Computed values

Crystal & Space group & System & Functional & Remark & Result \\
\hline
orthorhombic ordered Ga₀.₄Al₀.₆As₀.₆Sb₀.₄ & Imm2 & +3% biaxial (001) strain at constant perpendicular cell length & MACE-MPA-0+D3(BJ) (machine-learned potential) & - & lowest optical phonon frequency at Γ (imaginary shown as negative) 54.33 cm⁻¹ \\
cubic NiV & Pm3̄m & in the MoV lattice & PET-OMat-S (machine-learned potential) & without LO-TO splitting & highest Γ-point phonon frequency 99 cm⁻¹ \\
Cd4Hg2Se2TeS3 & C2 & at 2 GPa & HSE06 & - & distance from cadmium to the furthest atom in its first coordination sphere 2.765 Å; dilatation ΔV/V -3.490 % \\
orthorhombic TaTiSi₂ & Amm2 & - & r2SCAN+SOC & - & formation energy from the elements -0.6 eV per atom \\
zinc-blende SiGe & F-43m & +1.2% biaxial strain in the (110) plane & TPSSh & - & mean atomic volume 21 Å³ per atom \\
BiInTe2 & R-3m & - & PBEsol & - & B_0 38 GPa \\
trigonal RbMgInCl₆ & P312 & in the RbMgBiCl₆ lattice & HSE06 & - & computed E_g (direct) 5.139 eV \\
monoclinic Ta₅NbC₃ & Cm & - & r²SCAN & - & formation energy from the elements -0.7 eV per atom \\
Sc2HfZrN2O4 & C2 & - & MACE-MPA-0+D3(BJ) (machine-learned potential) & - & mean atomic volume 12 Å³ per atom \\
Hg4Se2STe & Pm & - & r²SCAN & - & formation energy from the elements -0.2 eV per atom \\
tetragonal Hg₃Zn₄Se₇ & I4̄m2 & - & PBEsol & - & B_0 59 GPa \\
orthorhombic SnHg₂Cd₂S₅ & Imm2 & - & r2SCAN-L & - & computed E_g (direct) 0.651 eV \\